{"formula": "CsGdZnTe3", "sg": "Cmcm", "xc": "DFT-r2SCAN", "net magnetization [μB/atom]": 0.00}
{"formula": "Mg₅(OH)₁₀·18H₂O", "sg": "P1, triclinic", "xc": "r2SCAN+rVV10", "heat of formation [eV/atom]": -1.31}
{"formula": "Yb2Pt2Br", "sg": "R-3m", "xc": "DFT-r2SCAN", "maximum atomic magnetic moment μ_max [μ_B]": 0.12, "net magnetization [T]": 0.03, "absolute DOS spin polarization at E_F [%]": 21, "magnetic energy difference ΔE = E_other − E_FM (lowest-energy other order) [meV per magnetic atom]": 1}
{"formula": "CaNi₅", "sg": "P6/mmm, hexagonal", "xc": "DFT-PBE", "maximum atomic magnetic moment μ_max [μ_B]": 0.52, "net magnetization [T]": 0.32, "absolute DOS spin polarization at E_F [%]": 63, "magnetic energy difference ΔE = E_other − E_FM (lowest-energy other order) [meV per magnetic atom]": 10}
{"formula": "LuPd₂Si", "sg": "Pnma, orthorhombic", "xc": "DFT-PBE", "theoretical VBM–CBM gap [eV]": 0.00}
{"formula": "PbSe₂", "sg": "I4/mcm, tetragonal", "xc": "r2SCAN+rVV10", "mass per unit volume [g/cm³]": 7.56, "energy above the convex hull of competing phases [meV atom⁻¹]": 31, "cohesive energy of the solid [eV/atom]": 3.25}
{"formula": "Cs2Ba2V3F12", "sg": "P-3m1", "xc": "r2SCAN+U", "net magnetization [μB/atom]": 0.00}
{"formula": "KAu₂Zn₃", "sg": "P6/mmm, hexagonal", "xc": "DFT-r2SCAN", "mass per unit volume [g/cm³]": 8.59, "cohesive energy of the solid [eV/atom]": 2.25, "Fermi-level density of states [per eV per atom]": 0.229}